Calculated properties

## SrLaCuTe$_3$ (space group P2$_1$/m, monoclinic), (010) surface plane, slab thickness = 8.7 Å
HSE06 hybrid DFT results
calculated smallest direct gap: 2.072 eV

## Cs$_8$Ag$_3$AuBi$_4$ (space group C2/m, monoclinic)
PET-OMAD-S (machine-learned potential) results
volume: 41.9 Å³/atom

## Fe$_3$Co$_4$Ge$_2$ (space group P$\bar{3}$m1, trigonal), (0001) surface plane, slab thickness = 22.1 Å
PBEsol+DMFT results
largest lasting moment of a d shell in the paramagnet: 2.693 μB
largest instantaneous moment of a d shell: 2.826 μB

## Nb2AlC MAX phase (space group P63/mmc)
r2SCAN meta-GGA results
density of states within about 0.4 eV of the Fermi level: 0.338 states/eV per atom

## Pt$_3$S$_2$Se$_2$Te$_2$ (space group C2/m, monoclinic), (110) surface plane, slab thickness = 11.0 Å
BEEF-vdW results
work function: 5.46 eV

## CuZn$_3$InS$_5$ (space group P1, triclinic), Cl$_\text{S}$ center (site 2 of 10), 5% Cl doping
SOGGA results
remark: doubtful: the moment doesn't fit the electron count, so bands are partly filled on this k-mesh
calculated widest gap near the Fermi level: 0.456 eV
calculated gap between filled and empty levels: 0.000 eV

## Zr$_{10}$Si$_7$ (space group P$\bar{3}$1m, trigonal), Ga$_\text{Si}$ center (6-fold site), substituted fraction x = 1/21
HSE06 hybrid DFT results
substitution energy: 1.12 eV

## BaCdOSe (space group P6$_3$mc, hexagonal), Cu$_\text{Cd}$ center, substituted fraction x = 1/8
DD-RSH-CAM results
remark: doubtful
calculated widest gap near the Fermi level: 3.354 eV

## Ag2Sn3Se8 (space group C2/m), (110) surface, 13.0 Å film
HISS results
remark: doubtful: it includes the strain energy of another functional's geometry
surface energy: -0.28 J/m2

## CaRh$_2$B$_2$ (space group Fddd, orthorhombic), (010) surface plane, slab thickness = 6.9 Å
DFT-LDA results
remark: doubtful: it includes the strain energy of another functional's geometry
surface energy: 2.08 J/m2

## Zr$_5$Se$_4$ (space group I4/m, tetragonal), (110) surface plane, slab thickness = 21.9 Å
r2SCAN meta-GGA results
density of states within about 0.2 eV of the Fermi level: 0.554 states/eV per atom

## Ir$_3$Zn (space group Imm2, orthorhombic), (100) surface plane, slab thickness = 4.1 Å
MGGAC results
work function: 4.52 eV

## Nb5WC3 (space group P3m1), Ta substituting for W, 1 in 4
vdW-DF results
density of states within about 0.4 eV of the Fermi level: 0.461 states/eV per atom

## Ti$_4$Pt$_3$ (space group R$\bar{3}$, rhombohedral), Hf$_\text{Ti}$ center (site 2 of 3), substituted fraction x = 1/16
optB88-vdW results
remark: doubtful: it includes the strain energy of another functional's geometry
substitution energy: 0.13 eV

## CrB-type ZrSi, Cd$_\text{Zr}$ center, 25% Cd doping
DFT-LDA results
density of states within about 0.4 eV of the Fermi level: 0.470 states/eV per atom

## HgZnSSe (space group R3m), (11-20) surface, 8.1 Å film
HSE06 hybrid DFT results
electron affinity: 4.13 eV